First-principles data

β-quartz SiO₂
functional: PBE+D3
energy relative to the P3221 structure: 35.08 meV/atom